Within DFT (PBEsol), Co4Ru5 (space group I4/mmm, #139) is found to have a density of states within about 0.2 eV of the Fermi level of 1.217 states/eV per atom.

ordered Ti0.5Hf0.5N (space group R-3m, #166) was studied in r2SCAN meta-GGA, where its density of states within about 0.2 eV of the Fermi level equals 0.390 states/eV per atom and its mean Fermi velocity equals 6.453 10⁵ m/s.

Ca2FePbO6 (space group I4/m) was studied in r2SCAN-L (remark: not the ground state), where its density of states within about 0.2 eV of the Fermi level equals 0.198 states/eV per atom, its spin polarisation near the Fermi level equals -71.46 % and its largest spin moment on one atom equals 1.846 μB.

Ba2IrO4 (space group I4/mmm, #139) ((001) biaxial strain, ε = +2%) was studied in rev-vdW-DF2, where its density of states within about 0.2 eV of the Fermi level equals 0.608 states/eV per atom, its energy relative to the unstrained cell equals 10.30 meV/atom and its mean in-plane stress, positive in tension equals 4.868 GPa.

Pd2Pt4Ge3 (space group Amm2, #38) (uniaxial [010] strain of +2%, laterally clamped) was studied in optB86b-vdW, where its density of states within about 0.2 eV of the Fermi level equals 0.241 states/eV per atom.

Ga4AlN2As3 (space group R3m) (+1% biaxial strain in the (0001) plane) was studied in r2SCAN meta-GGA, where its density of states within about 0.2 eV of the Fermi level equals 0.062 states/eV per atom, its energy relative to the unstrained cell equals 2.098 meV/atom and its mean in-plane stress, positive in tension equals 1.889 GPa.

Sr2PtCoSi2 (space group P-4m2, #115) ((001) biaxial strain, ε = +1.6%) was studied in DFT-LDA, where its density of states within about 0.2 eV of the Fermi level equals 0.643 states/eV per atom and its mean in-plane stress, positive in tension equals 1.386 GPa.

La3Pt2CuIn3 (space group P-62m, #189) was studied in optB86b-vdW, where its density of states within about 0.2 eV of the Fermi level equals 0.610 states/eV per atom.

Within DFT (PBEsol), TaAgCu4 (space group F-43m, #216) (lattice parameters set to TaRhCu4 values) is found to have a density of states within about 0.2 eV of the Fermi level of 0.232 states/eV per atom, a shear modulus (Hill average) of 102.6 GPa, a Young's modulus (Hill average) of 268.0 GPa, an elastic constant C11 of 344.1 GPa, an elastic constant C12 of 172.9 GPa and an elastic constant C44 of 115.8 GPa.

CoRuBr6 (space group C2/m) was studied in vdW-DF2, where its density of states within about 0.2 eV of the Fermi level equals 0.586 states/eV per atom, its spin polarisation near the Fermi level equals -74.97 % and its largest spin moment on one atom equals 1.153 μB.

Within DFT-LDA, Ti4WCu3 (space group P4/mmm) is found to have a density of states within about 0.2 eV of the Fermi level of 1.195 states/eV per atom, a spin polarisation near the Fermi level of -0.02 % and a largest spin moment on one atom of 0.525 μB.

Within HSE03, Ca2LaIr (space group Cmcm) is found to have a density of states within about 0.2 eV of the Fermi level of 0.506 states/eV per atom.